DFT results

hexagonal MnFe in P-6m2, P-6m2 atomic arrangement with 64% mixed pairs by HISS (remark: doubtful: it includes the strain energy of another functional's geometry) -> energy difference ΔE with respect to the P-3m1 ordered configuration -2504 meV/atom